First-principles data

the gas-phase reaction Sc(thd)3 → Sc(thd)2 + thd, thd: 2,2,6,6-tetramethyl-3,5-heptanedionato / PBE0-D3(BJ) / Sc-O internuclear distance to the outgoing ligand in the undissociated reactant 2.085 Å / total WMBO to the leaving ligand 0.84 / Bader charge of the leaving ligand in the reactant -0.75 e / electronic dissociation energy to frozen fragments 618 kJ mol⁻¹